First-principles data

crystal, space group, case, theory, substitution energy [eV]
Ti₂AlC MAX phase, P6₃/mmc, "Ru(Ti), 1 in every 16 substituted", HSE06, 1.36